Computed values

Task: estimate the PBEsol on HSE06 geometries result for an O vacancy (charge 0; 4.2 Å into the amorphous Si4O5N2 from the interface; nearest its centre are Si at 1.3 Å, Si at 1.4 Å and O at 2.3 Å) in a stack of Si(001) with an overlayer of Si4O5N2 (remark: atoms' shifts narrowly missed their lab check; one small model of the interface).
Answer: defect-induced N 1s core-level binding-energy shift without final-state effects, for an individual atom 3.4 Å from the defect centre 0.04 eV, defect-induced Si 2p core-level binding-energy shift without final-state effects, for an individual atom 3.6 Å from the defect centre 0.03 eV and defect-induced Si 2p core-level binding-energy shift without final-state effects, for an individual atom 3.9 Å from the defect centre 0.03 eV

Task: estimate the r2SCAN+rVV10 result for the band of the antisymmetric La-O stretch of OH bonded to three La (mixed with the bend of OH bonded to three La; one mode per cell) at the reacting site before the step O-H* + SiMe3(NMe2) → O-SiMe3* + HNMe2 on hydroxylated (0001) surface of hexagonal La2O3 with 10.0 OH groups per square nanometer (cell area 1.2 nm²) (remark: one of several forms of this termination).
Answer: average bond length for the stretching mode 2.488 angstrom and Cartesian IFC between the bonded atoms in the bond direction 2.6 eV/Å²

Q: What does HSE06 on r2SCAN geometries give for an O atom (bonded to 2 In and 1 Ga at 1.80 to 2.20 Å) in indium gallium oxide (amorphous, 1 In per 2 Ga) (pristine, quenched model 7) (remark: such values missed their lab check; a learned potential made the glass)?
A: The ¹⁷O quadrupole coupling C_Q (eQV_zz/h) is 5.59 MHz.

Task: estimate the hybrid DFT (HSE06) result for an adjacent Nb-on-W and F-on-Se substitution pair in suspended monolayer 2H-WSe2 (remark: such sites, shapes and spins missed their lab check).
Answer: nearest-neighbour Nb–F distance in charge state -1 2.18 angstrom, atomic charge of Nb by Bader partitioning, total charge -1 1.59 e, nearest-neighbour F–W distance in charge state -1 2.12 angstrom and atomic charge of F by Bader partitioning, total charge -1 -0.77 e

Task: estimate the harmonic transition-state theory on r2SCAN+rVV10//rev-vdW-DF2 result for the fragmentation of surface-bound MoO(HCl)(NH2)Cl3 into surface-bound MoO(NH2)Cl3 and HCl on the (001) face of beta-Mo2N terminated by molybdenum and nitrogen (remark: the same calculation in rev-vdW-DF2 missed its lab check on barriers; only an estimate, as no saddle converged).
Answer: log₁₀ of the forward rate constant kf (s⁻¹) at 200 °C 9.1, log₁₀ of the forward rate constant kf (s⁻¹) at 300 °C 9.7, log₁₀ of the forward rate constant kf (s⁻¹) at 400 °C 10.1 and 300 °C reverse rate constant per site at unit coverages, log10(k/s⁻¹) -8.9

Q: What does ωB97M(2) with measured sublimation enthalpies and rev-vdW-DF2's formation energy of the solid give for the reaction Ru(dmbd)(CO)3(g) + Al(C2H5)3(g) → RuAl(s) + dmbd(g) + 3 C2H4(g) + 3 CO(g) + 3/2 H2(g) (dmbd: 2,3-dimethylbutadiene) (remark: the same calculation in ωB97M-V missed its lab check)?
A: The ΔHr at 298 K is 3.59 eV.

Q: What does LAK on r2SCAN geometries give for an O atom (bonded to 2 In and 2 Zn; 3.54 Å from the defect) at an O vacancy (charge +2; the missing O was bonded to 1 Ga and 3 Zn; nearest metals Zn at 2.1 Å, Zn at 2.3 Å, Ga at 2.9 Å, Zn at 2.9 Å and Zn at 3.4 Å) in amorphous 1:1:2 indium-gallium-zinc oxide (remark: such values missed their lab check; a learned potential made the glass)?
A: The ¹⁷O quadrupole coupling C_Q (eQV_zz/h) is 1.63 MHz.

Q: What does LC-ωPBE-D3(BJ)/SMD//B3LYP-D4 give for Si-H bond oxidation by H2O2 in aqueous solution, SiH(NH2)2-H cluster model of hydrogen-rich nitride or polysilazane (3 more waters included explicitly, 1 mol dm⁻³ etchant, oxidation proceeds stepwise) (remark: this method missed its lab check; in ωB97M-V/SMD it lies below a neighboring minimum, so is no barrier from that side)?
A: The ΔG(TS2, 2 H transfers) vs. separated reactants at 25 °C is 39.8 kJ/mol.

Q: What does rev-vdW-DF2//r2SCAN+rVV10 give for the etch step (*O)SiF3 + CHF3(g) → *OCHF2 + SiF4(g) (CHF3 breaking the last Si-O back bond; once the site has reacted with 2 HF) on OH-terminated amorphous SiO2 (4.1 OH nm⁻²) (scission of the 1.60 Å bond at the Si with starting bonds Si-F 1.56, 1.57, 1.57 Å and Si-O 1.60 Å, in-plane cell area 1.45 nm²) (remark: not checked against measurements; one patch of a glass that a learned potential made; one site of one small amorphous model; the surface is metastable, as it has a lower form)?
A: The ΔE_ads prior to reaction (< 0 when bound) is -0.26 eV, the ΔE_rxn with reactants and products at infinite separation is 0.17 eV, the ΔE on going from isolated reactants to isolated products at the preferred site among those tested is -0.14 eV and the energy of reaction from infinitely separated reactants to surface-bound products prior to desorption is -0.07 eV.

Q: What does DFT (r2SCAN) give for interstitial H in Ta [P42/mnm] (another low site, H next to 4 Ta, 1.87 Å from the nearest ideal Ta site)?
A: The q_Bader(H) is -0.70 e and the QTAIM atomic basin volume of H is 4.6 Å³.

Q: What does optB88-vdW//rev-vdW-DF2 give for breakdown of CH2OH already adsorbed on iridium (100) into CH2* and OH* (remark: not checked against measurements)?
A: The reaction energy relative to isolated adsorbed species, without coadsorbate interactions is -0.60 eV.

Q: What does PBEsol on HSE06 geometries give for Cl_{O}-Mg_{Zr} in baddeleyite (zirconium dioxide) (charge 0, spin 1/2, on the O site with 3 Zr at a mean 2.09 Å, about C1 symmetry, nucleus: Cl with 1 Mg at 2.34 Å, 3 Zr at 2.49 to 3.26 Å and 1 O at 2.50 Å, part of the defect, 2.5 Å from the atom with the most spin) (remark: this charge is never the stable one; the isotropic part lacks core polarization; in a test radical the isotropic part was over 25% off the all-electron value)?
A: The isotropic part of the ³⁵Cl hyperfine interaction is 35.3 MHz and the b(³⁵Cl) (with A∥ = a + 2b) is 24.5 MHz.